Computed values

optB88-vdW//rev-vdW-DF2 run on Al(N(CH3)2)2(iPr-amd) adsorbed on Al/Ni-terminated NiAl(110), iPr-amd: N,N'-diisopropylacetamidinate (remark: the same calculation in rev-vdW-DF2 missed its lab check on binding energies) finished: harmonic-oscillator adsorption free energy at 10 Pa, 200 °C = -0.29 eV, harmonic-oscillator adsorption free energy at 10 Pa, 300 °C = 0.09 eV, harmonic-oscillator adsorption free energy at 10 Pa, 400 °C = 0.46 eV
transition-state theory on ωB97M-V//PBE0-D3(BJ) run on the gas-phase reaction Rh(Me-amd)(CO)2 + NH3 → Rh(NH2)(CO)2 + HMe-amd, Me-amd: N,N'-dimethylacetamidinato (remark: not checked against measurements; the saddle lies below the separated products; the reactants first form a complex; the barrier from the reactants' complex may be much higher) finished: log10 of the pseudo-first-order rate coefficient (s⁻¹) at 200 °C under 100 Pa of the co-reactant = -6.0, log10 of the pseudo-first-order rate coefficient (s⁻¹) at 300 °C under 100 Pa of the co-reactant = -3.4, log10 of the pseudo-first-order rate coefficient (s⁻¹) at 400 °C under 100 Pa of the co-reactant = -1.5
r2SCAN+rVV10//rev-vdW-DF2 run on elementary step SiH2OCH3* + * → SiHOCH3* + H* on NbSi2(10-12) with Si termination (remark: not checked against measurements; the surface itself rearranges) finished: reaction energy at infinite separation of the adsorbed species = -0.27 eV
DFT-PBEsol run on α-cristobalite SiO2(101) with 4.9 single silanols per nm², band of the O-H stretch of hydrogen-bonded OH bonded to Si (the lower in wavenumber of 2 such; one mode per cell) at the reacting site after the step O-SiH3* + H2O → O-SiH2(OH)* + H2 (earlier: SiH3(NiPr2) binds at O-H and loses NiPr2 as HNiPr2), 1.6 nm² cell (remark: not checked against measurements; the product may have lower forms) finished: infrared intensity per cell for polarization perpendicular to the surface = 140 km/mol
PBEsol ΔSCF on r2SCAN geometries run on rutile germanium oxide (No. 136), Mo_Ge, charge +2, atom: Ge with 6 O at 1.82 to 1.94 Å, 3.0 Å from the defect (remark: such values missed their lab check; less sure, as charge may have moved towards the hole) finished: E_B(Ge 2p) − E_B(Ge 2p, perfect crystal) = 0.74 eV
HSE06-D3(BJ)//r2SCAN+rVV10 run on (111)-oriented silicon in which every top surface atom carries one H atom, etch step (*Si)GeHCl2 → *SiH + GeCl2(g) (GeCl2 leaving), 1.15 nm² supercell (remark: r2SCAN+rVV10 missed its lab check on barriers) finished: activation barrier = 1.68 eV, backward activation energy E_a,b (adsorbed products as reference) = 1.09 eV
rev-vdW-DF2 run on CH2CNC* dissociation to CH2C* + CN* on RuAl(100)-Al (remark: not checked against measurements) finished: reaction energy at infinite separation of the adsorbed species = -0.19 eV
DFT-r2SCAN run on amorphous InGaZnO4, In atom (neighbours O at 2.10, 2.13, 2.15, 2.18, 2.29 and 2.31 Å; nearest metal Zn at 3.10 Å; 4.4 Å from the defect) at an O vacancy holding one H (charge 0; as H on metal; the missing O was bonded to 1 In, 1 Ga and 1 Zn; nearest metals Ga at 1.6 Å, In at 1.8 Å, Ga at 2.6 Å, Ga at 3.5 Å and Ga at 3.6 Å) (remark: a learned potential made the glass; the structure isn't a minimum in HSE06; this form is never the stable one in HSE06) finished: l = 0 component of the spin population in the atom's PAW augmentation sphere = 0.003 electrons, atomic p spin population (PAW sphere) = 0.000 electrons, d-orbital spin population in the atom's PAW sphere = 0.001 electrons
r2SCAN+rVV10//rev-vdW-DF2 run on the reaction Al(N(CH3)2)I* → AlI* + N(CH3)2* on Al-terminated θ-CuAl2(001) (remark: the same calculation in rev-vdW-DF2 missed its lab check) finished: E_a from the adsorbed reactant = 1.19 eV
r2SCAN+rVV10 run on single Au atom on suspended single-layer 1T-ZrS2 with one V_S in the top face, as-landed position, atom supplied from below (remark: this method missed its lab check) finished: height relative to the layer mid-plane (negative below) = -1.23 angstrom
HSE06 ΔSCF on r2SCAN+rVV10 geometries run on HfO2(-111) (monoclinic, hydroxylated, 2.3 terminal OH nm⁻² + 2.3 bridging OH nm⁻²), N atom (in C10H24MoN3; bonded to 2 C and Mo, and to Hf of the surface) of the adsorbed product of the step O-H* + Mo(NtBu)2(NMe2)2 → O-Mo(NtBu)2(NMe2)* + HNMe2, θ = 0.76 nm⁻² (remark: not checked against measurements; the product may have lower forms) finished: core-level N 1s binding-energy shift (relative to N bonded to 2 C and Mo in gaseous Mo(NtBu)2(NMe2)2) = 0.29 eV
ωB97X-D3(BJ) run on gaseous Hf(iPr)(OMe)3⁺, doublet, cation of: isopropyltrimethoxohafnium finished: zero-point energy correction = 5.891 eV
r2SCAN+rVV10 run on H-terminated Si0.5Ge0.5(100)-(2×1) (one H per dimer atom), surface Si atom (bonded to H, 2 Si and Ge; 0.1 Å below the surface's top heavy atom) (remark: one random arrangement of the alloy) finished: d(Si–H) = 1.49 angstrom, minimum Si–Si bond length = 2.35 angstrom, max. Si-Si bond distance = 2.36 angstrom, d(Si–Ge) = 2.46 angstrom
rev-vdW-DF2 run on cyclo-C(C)CCHCHCH adsorbed on Ir(211) (remark: this method missed its lab check) finished: E_form using CH4 gas and H2 gas as references = 5.69 eV
HSE06 on r2SCAN+rVV10 geometries run on free-standing (010) slab of polar orthorhombic (Pca21) ZrO2 with 6 cation layers, polar axis [001], H2O-covered surfaces (2 H2O/27 Å² each) (remark: the same calculation in r2SCAN+rVV10 missed its lab check) finished: surface energy (mean of both faces, relative to the crystal and free H2O at 0 K) = -0.06 J m-2, average adsorption energy E_ads per H2O molecule, referenced to the clean slab (negative if favourable) = -1.507 eV
DFT (LDA) run on Y-doped m-HfO2 (P21/c), 12.5 cat% Y, with 3.12% compensating O vacancies, stress-free, Hf28Y4O62 SQS supercell, one configuration (remark: not checked against measurements) finished: average ion-clamped dielectric constant ε_∞ = 4.83